transition-state theory on r2SCAN+rVV10 gives H2 adsorbed on a full inhibitor layer of iodoethane (bound by EtI → C2H5* + I*; 1.7 per nm²) on clean (100) surface of TiN (cell footprint 1.78 nm²) (remark: this method missed its lab check on layers' densities and losses) a log10 of the rate coefficient for molecular desorption in s⁻¹ at 150 °C of 12.6. HSE06-D3(BJ)//r2SCAN+rVV10 predicts that the reaction O-H* + Hf(OiPr)4 → O-Hf(OiPr)3* + iPrOH (Hf(OiPr)4 = tetraisopropoxohafnium) at a full inhibitor layer of (dimethylamino)trimethylsilane (bound by SiMe3(NMe2) + H* → SiC3H9* + C2H7N; 2.5 per nm²), less one molecule per cell, on amorphous HfO2 with 6.7 OH/nm² (cell footprint 1.19 nm²) (remark: not checked against measurements; one patch of a glass that a learned potential made) has an ETS − E(separated reactants) of -1.24 eV, an activation energy from the adsorbed state of 0.18 eV, a ΔETS = ETS(with inhibitor) − ETS(without inhibitor), best site on each surface of 1.46 eV, a reaction energy with the products still adsorbed, referenced to the separated reactants of -1.42 eV and a ΔEr for non-interacting reactants going to non-interacting products of -1.02 eV. transition-state theory on r2SCAN+rVV10 gives the reaction HfCpCl3 → Hf(C5H5)Cl2* + Cl* (HfCpCl3 = trichloro(cyclopentadienyl)hafnium) at a full inhibitor layer of butanethiol (bound by BuSH → C4H9S* + ½ H2; 6.1 per nm²) on bare tungsten(110) (1.48 nm² surface unit cell, gas-phase pressure of 10 Pa) (remark: not checked against measurements; from a constrained structure, not a true saddle; its electronic state is in doubt; with estimated vibrations) a log10 of the frequency factor for reaction of the adsorbed molecule in s⁻¹ at 250 °C of 12.2 and a log10 of the rate constant from the adsorbed state in s⁻¹ at 250 °C of -39.5. ωB97M-V//r2SCAN+rVV10 predicts that H2 adsorbed on a full inhibitor layer of octylphosphonic acid (bound by OctPO3H2 + OH* → PC8H18O3* + H2O; 4.1 per nm²) on amorphous SiO2 with 4.1 OH/nm² (cell footprint 1.45 nm²) (remark: r2SCAN+rVV10 missed its lab check on layers' densities and losses; one patch of a glass that a learned potential made; the reference surface relaxed to a lower form; the slab has a lower form) has an adsorption energy for molecular (undissociated) adsorption, negative if favorable of -0.08 eV. transition-state theory on r2SCAN+rVV10 predicts that the reaction Ru(EtCp)2 → C14H17Ru* + H* (by C-H scission; Ru(EtCp)2 = bis(ethylcyclopentadienyl)ruthenium) at a full inhibitor layer of butyltrihydroxysilane (bound by Si(nBu)(OH)3 → SiC4H11O3* + ½ H2; 5.4 per nm²), less one molecule per cell, on bare Cu(111) (1.48 nm² cell, gas at 10 Pa) (remark: not checked against measurements; a higher saddle may lie on the way; an unconfirmed saddle; assumes that the H is carried off; the inhibitors move aside, over an unknown barrier; the reference layer relaxed to a lower form; with estimated vibrations) has a log10(r_net / s⁻¹) per site at 150 °C, competing reactions neglected of -26.6, a log10(r_net / s⁻¹) per site at 250 °C, competing reactions neglected of -21.6 and a log10(r_net / s⁻¹) per site at 350 °C, competing reactions neglected of -18.2. r2SCAN+rVV10 predicts that the reaction [C6H5S]* + Ru(tmm)(CO)3 → [C6H5S]Ru(tmm)(CO)2* + CO (Ru(tmm)(CO)3 = tricarbonyl(trimethylenemethane)ruthenium) at a full inhibitor layer of benzenethiol (bound by PhSH → C6H5S* + ½ H2; 1.9 per nm²) on bare ruthenium(0001) (cell footprint 1.57 nm²) (remark: not checked against measurements) has a reaction energy with the products still adsorbed, referenced to the separated reactants of -1.31 eV and a ΔEr for non-interacting reactants going to non-interacting products of 0.43 eV.